Calculations on Au at the Zr position (Au_Zr) in monoclinic zirconium dioxide with r²SCAN (remark: the spin is unsure) yield an unpaired electron number in the q = +1 state of 0.0, an unpaired electron number in the q = -1 state of 0.0, an unpaired electron number in the q = -2 state of 1, an unpaired electron number in the q = -3 state of 0.0 and an on-site magnetic moment of Au in the -2 charge state, integrated over the PAW sphere of 0.51 Bohr magnetons. Calculations on the In solute atom at the (111) surface of copper (No. 225) (unreconstructed stepped (332) slab, type-B close-packed step edge with a triangular microfacet, terraces 11.7 Å across, terrace-adsorbed In in the fcc hollow position, 7.6 Å of step per adatom) with GGA-PBEsol yield a vertical distance above the unrelaxed terrace plane of 2.15 angstrom and a closest In-Cu contact of 2.65 angstrom. With ωB97M-V//r²SCAN+rVV10, we obtain for HfCl4 adsorbed on H-terminated Si0.5Ge0.5(100)-(2×1) (one H per dimer atom) (surface cell area 1.22 nm²) (remark: not checked against measurements; one random arrangement of the alloy) a non-dissociative adsorption energy (negative if bound) of -0.63 eV. With r²SCAN molecular dynamics, we obtain for the recoil ejection of SiCl from the surface of H-capped Si(111) (one H per first-layer Si) functionalized with 5.2 Cl per nm² by displacement of H (individual trajectory after a 8.998 eV surface-normal kick toward the vacuum on SiCl as a whole, linked to the slab by 3 Si–Si bonds, its Si located 2.07 Å below the uppermost atom, 1.15 nm² cell at 0 K) a maximum substrate atom displacement at the moment of SiCl escape of 0.26 angstrom.